Computed values

Q: What does HSE06 give for V_O near the interface of orthorhombic Hf0.5Zr0.5O2 with its (100) face on amorphous Al2O3 (2.1 Å into the orthorhombic Hf0.5Zr0.5O2 from interface 2, at a site bonded to 1 Hf + 2 Zr) (remark: one site in one model; this method missed its lab check)?
A: The vertical level above valence band of orthorhombic Hf0.5Zr0.5O2 (charge +1 to 0) is 4.90 eV, the relaxation energy after the vertical transition (charge +1 to 0) is 0.97 eV, the vertical level above valence band of orthorhombic Hf0.5Zr0.5O2 (charge 0 to +1) is 2.95 eV, the relaxation energy after the vertical transition (charge 0 to +1) is 0.98 eV and the mass-weighted displacement ΔQ between the charge states (+1/0) is 2.9 amu^½ Å.